DFT results

* CaTe (space group Pm-3m): r2SCAN+rVV10 net magnetization 0.0 μ_B/atom
* BaWN3 (space group P21/c): a fit to the RPA's screening (on r2SCAN's bands) inverse screening length 1.31 Å⁻¹